DFT results

wurtzite AlN (space group P63mc), B on Al's site next to Ga on Al's site, charge 0, Cs symmetry | HSE06 at r2SCAN's lattice | mean distance from B to 4 N neighbours (for the defect's B) 1.667 Å